Computed values

compound & space group & system & functional & result \\
\hline
Sr2TeCl2 & R-3m & on the lattice of Sr2TeBr2 & r2SCAN+D3(BJ) & elastic stiffness coefficient c33 0.99 GPa; elastic stiffness coefficient c44 1.69 GPa; Poisson's ratio (Voigt–Reuss–Hill average) 0.143 \\
Tl2Ni3Se4 & Fmmm & +2.4% shear strain between [010] and [100] & r2SCAN & E_strained − E_unstrained 0.582 meV per atom; shear stress 0.344 GPa \\
Ni2AuZn & I4/mmm & - & HSE06 & mean Fermi velocity ⟨vF⟩ 6.998 10⁵ m/s \\
Ba2AlO4 & I4/mmm & - & PBEsol & volume 14.3 Å³/atom \\
monosilane (SiH4) & C2/c & - & SCAN & absorption edge at α = 10 μm⁻¹ 7.361 eV; reflectance at 589 nm 4.939 %; refractive index at a wavelength of 589 nm 1.571; optical extinction coefficient at a wavelength of 589 nm 0.000; refractive index at a wavelength of 193 nm 1.972; optical extinction coefficient at a wavelength of 193 nm 0.000 \\
TiSn2Te6 & R-3 & R3 order with 33% unlike pairs & r2SCAN+D3(BJ) & mass density 6.377 g/cm^3; nearest-neighbor distance averaged over all atoms 2.878 angstrom; a 7.090 angstrom; unit-cell edge length c 37.71 angstrom \\
Al4Ru2CoCu & Amm2 & - & PET-OMat-S (machine-learned potential) & volume 13.0 Å³/atom \\
Al2CuGeO5 & P3m1 & - & rev-vdW-DF2 & volume 10.4 Å³/atom \\